{"formula": "NbBr4F", "sg": "No. 82", "xc": "vdW-DF-cx", "formation energy from the elements [eV atom⁻¹]": -1.31}